Simulation summary

Calculations on Mn2NbS6 (R-3) with r²SCAN+rVV10 yield an enthalpy of formation of -0.9 eV atom⁻¹.
With r²SCAN+rVV10, we obtain for MnB$_{11}$S$_{12}$O$_{54}$ (P1) an enthalpy of formation of -1.8 eV atom⁻¹.
Calculations on strontianite (SrCO3) (Pnma) with r²SCAN+rVV10 yield an enthalpy of formation of -2.5 eV atom⁻¹. Experimentally, it has a formation enthalpy of -1220.1 kJ/mol (298 K).
Calculations on Zr32C16O12Cl (P2/m) (no spin) with DFT (r2SCAN) yield an enthalpy of formation of -1.7 eV atom⁻¹.
With DFT (r2SCAN), we obtain for NaAlP$_2$S$_6$ (Fdd2) an enthalpy of formation of -0.8 eV atom⁻¹.
With DFT (r2SCAN), we obtain for CsCl-type MnZn an enthalpy of formation of -0.1 eV atom⁻¹.
With DFT (r2SCAN), we obtain for La$_2$InN (Cmcm) an enthalpy of formation of -1.1 eV atom⁻¹.
With hybrid DFT (HSE06), we obtain for MgBe$_2$P$_2$ (P$\bar{3}$m1) an enthalpy of formation of -0.6 eV atom⁻¹.